{"compound": "Pt₃Sb", "space_group": "I4/mmm", "system": "(105)-oriented surface", "method": "r²SCAN", "surface energy [J/m2]": 1.02}